formula, space group, case, theory, remark, formation energy [eV]
cubic SnTe, -, "Li(i)[0], 32-atom cell, Sn-rich growth conditions", MACE-MPA-0 (machine-learned potential), -, -0.70
AlCu2InO4, P-3m1, "neutral Cu vacancy, 32-atom cell, from the pure elements", SevenNet-l3i5+D3(BJ) (machine-learned potential), -, 0.96
Cs2SrV4O12, No. 123, "v(V)[0], 38-atom cell, chemical potentials of the pure elements", LAK, doubtful: it includes the strain energy of another functional's geometry, 11.41
RhIr3O8, No. 65, "Rh(Ir)[0] (site 2 of 2), 24-atom cell, chemical potentials of the pure elements", DFT-PBEsol, doubtful: it includes the strain energy of another functional's geometry, -0.25
ordered Si0.5Ge0.5, No. 166, "V(Ge)[0], 52-atom cell, Ge-rich growth conditions", SevenNet-0 (machine-learned potential), -, 2.20
ordered WSe0.25S1.75, No. 8, "V(S)[0] (site 3 of 7), 24-atom cell, chemical potentials of the pure elements", r2SCAN+rVV10, doubtful: it includes the strain energy of another functional's geometry, 3.60
CdO, No. 216, "V(Cd)[0], 32-atom cell, O-rich growth conditions", SevenNet-0 (machine-learned potential), -, 2.45
NaIn2, No. 191, "V(Na)[0], 36-atom cell, Na-rich growth conditions", DFT-r2SCAN, doubtful: it includes the strain energy of another functional's geometry, 0.99
Ni3S4, No. 141, "Ni(S)[0], 28-atom cell, Ni-rich growth conditions", DFT-r2SCAN, -, 1.34
ScGeBi3Te7, No. 156, "V(Bi)[0] (site 2 of 3), 36-atom cell, chemical potentials of the pure elements", rev-vdW-DF2, doubtful, 1.89
TiSn3O8, Cmmm, "neutral Sn vacancy (site 2 of 2), 24-atom cell, from the pure elements", MACE-MPA-0 (machine-learned potential), -, 11.05
WMoS3Se, No. 156, "Se(Mo)[0], 24-atom cell, chemical potentials of the pure elements", PBE+D3(BJ), -, 5.87